Simulation summary

Formula; Case; Method; Remark; d(Ni–C) at the transition state for the bond being cleaved [angstrom]; Modulus of the imaginary harmonic frequency of the transition structure on a rigid slab [1/cm]; Total net Bader charge of the adsorbed species in the TS geometry [e]; Zero-point energy contribution to the forward activation barrier [eV]
reaction Ni(CH2CHCH2)(Cp)* → Ni(CH2CHCH2)* + (Cp)* on Ni/Si-terminated NiSi(111) precovered with 2.6 N(CH3)2 per nm²; supercell area of 1.16 nm²; rev-vdW-DF2; "the barrier may be too high, as the path starts above the reactants' lowest state; the layer rearranges into a higher form than its reference, and a lower one may exist"; 2.81; 41; -1.04; -0.03